Simulation summary

DD-RSH-CAM gives Sc on the Al site in 2H-aluminum nitride a distance from the Sc atom to its nearest neighbour, N (charge +1) of 2.01 Å, a displacement of the Sc atom from the lattice site (charge +1) of 0.11 Å, a distance from the Sc atom to its nearest neighbour, N (charge 0) of 2.02 Å, a displacement of the Sc atom from the lattice site (charge 0) of 0.06 Å, a distance from the Sc atom to its nearest neighbour, N (charge -1) of 2.05 Å and a displacement of the Sc atom from the lattice site (charge -1) of 0.14 Å.
DD-RSH-CAM predicts that Sc on the Si site in beta-silicon nitride has a distance from the Sc atom to its nearest neighbour, N (charge +1) of 1.94 Å, a displacement of the Sc atom from the lattice site (charge +1) of 0.12 Å, a distance from the Sc atom to its nearest neighbour, N (charge 0) of 1.96 Å, a displacement of the Sc atom from the lattice site (charge 0) of 0.13 Å, a distance from the Sc atom to its nearest neighbour, N (charge -1) of 1.97 Å and a displacement of the Sc atom from the lattice site (charge -1) of 0.13 Å.